| Formula | Symmetry | System | Theory | Remark | Drop in κ_lat at T = 300 K [%] | Added lattice thermal resistivity Δ(1/κL) at 300 K [m K/kW] |
|---|---|---|---|---|---|---|
| zincblende boron monophosphide | - | Ge at the P position, charge -1, defect conc. 1E20 cm-3, w/o free-carrier scattering | PBEsol (partly with r²SCAN force constants) + T-matrix and Boltzmann transport | the same calculation in r2SCAN missed its lab check on dopants that give free carriers | 60 | 3.0 |
| zinc-blende GaAs | F-43m | interstitial Al, charge +3, no free-carrier scattering, 1e20 defects/cm³ | HSE06 (partly with r²SCAN force constants) + T-matrix and Boltzmann transport | the same calculation in r2SCAN missed its lab check on dopants that give free carriers; the defect's scattering is probably a little low | 41 | 15 |
| zinc-blende GaP | F-43m | O on P's site, charge -1, no free-carrier scattering, 1e20 defects/cm³ | PBEsol (partly with r²SCAN force constants) + T-matrix and Boltzmann transport | the same calculation in r2SCAN missed its lab check on dopants that give free carriers; the defect's scattering is probably a little low; from a small supercell, whose images affect the defect strongly | 58 | 14 |
| bixbyite diindium trioxide | - | Er at the In position, C2 site of the In sublattice, no net charge, 1x10^20 defects per cm^3 | r²SCAN + T-matrix and Boltzmann transport | this method missed its lab check | 4.4 | 3.5 |
| 3C-carborundum | F-43m, cubic | Sc at the C position, 1×10²⁰ cm⁻³ defects in the +3 charge state, Sc displaced on relaxation into an interstitial–vacancy-like pair, without phonon–carrier scattering | r²SCAN + T-matrix and Boltzmann transport | this method missed its lab check on dopants that give free carriers; the defect's scattering is probably a little low; rough, as an atom is too loosely held to be harmonic | 75 | 5.8 |
| zinc-blende AlAs | F-43m | N on As's site, neutral, 1e20 defects/cm³ | HSE06 (partly with r²SCAN force constants) + T-matrix and Boltzmann transport | the same calculation in r2SCAN missed its lab check | 52 | 11 |
| monoclinic HfO2 | P21/c | vacancy on O's site, fourfold O site, charge +2, no free-carrier scattering, 1e20 defects/cm³, averaged over directions | PBEsol (partly with r²SCAN force constants) + T-matrix and Boltzmann transport | the same calculation in r2SCAN missed its lab check on dopants that give free carriers; the defect's scattering is probably a little low; the host's anharmonic force constants fit less well than usual; a lower structure may have been missed; this charge state may not be the stable one | 21 | 21 |
| alpha-aluminum(III) oxide | R-3c, rhombohedral | Ru at the Al position, direction-averaged, q = -1, n_def = 1e20 cm⁻³, carrier-phonon scattering not included | HSE06 (partly with r²SCAN force constants) + T-matrix and Boltzmann transport | the same calculation in r2SCAN missed its lab check on dopants that give free carriers; the defect's scattering is probably a little low | 23 | 8.2 |
| diamond cubic Si | Fd-3m | interstitial Mg, charge +2, no free-carrier scattering, 1e20 defects/cm³ | HSE06 (partly with r²SCAN force constants) + T-matrix and Boltzmann transport | the same calculation in r2SCAN missed its lab check on dopants that give free carriers | 30 | 2.4 |
| β-gallium sesquioxide | C2/m, monoclinic | P at the O position, three-coordinate oxygen site (two Ga_tet neighbors), defect charge +1, P relaxed off-center, electron–phonon scattering not included, 1 × 10²⁰ defects per cm³, isotropic average | PBEsol (partly with r²SCAN force constants) + T-matrix and Boltzmann transport | the same calculation in r2SCAN missed its lab check on dopants that give free carriers; the defect's scattering is probably a little low; probably a little high, from the phonon mesh | 20 | 15 |
| α-beryllium monoxide | - | Ga at the Be position, direction-averaged, q = +1, n_def = 1e20 cm⁻³, carrier-phonon scattering not included | PBEsol (partly with r²SCAN force constants) + T-matrix and Boltzmann transport | the same calculation in r2SCAN missed its lab check on dopants that give free carriers; the defect's scattering is probably a little low | 51 | 2.8 |
| diamond (carbon) | - | W substitutional, net charge +1, 1 unpaired e⁻, 1E20 defects/cc, free-carrier scattering omitted | HSE06 (partly with r²SCAN force constants) + T-matrix and Boltzmann transport | the same calculation in r2SCAN missed its lab check on dopants that give free carriers; leaves out scattering by the defect's spin or reorientation; rough, as its electronic state depends on the k-points; the force constants are rough | 87 | 2.5 |